Calculated properties

Formula; Symmetry; Functional; Remark; Maximum local magnetic moment [Bohr magnetons]; Saturation magnetization [T]
Ca7TiSn4Se16; C2/m; HSEsol; the magnetic order is undecided; 0.79; 0.00